HSE06 predicts that the (110) surface of cesium rubidium iron fluoride (Cs<sub>2</sub>RbFeF<sub>6</sub>) (space group #225) (t<sub>film</sub> = 13.0 Å) has a surface energy of 0.3 J/m2.

PBEsol gives the Ti-Co-Rh compound TiCoRh (space group #13) a formation energy of -0.5 eV/atom.